Computed values

Within r²SCAN, ScGeSbO6 (P42nm) is found to have a highest polar LO phonon frequency of 785 cm^-1.